formula	symmetry	theory	remark	p type limit above valence band [eV]
Ca4Si2O7F2	P21/c	r2SCAN with HSE06 band edges	only lower bounds	1.47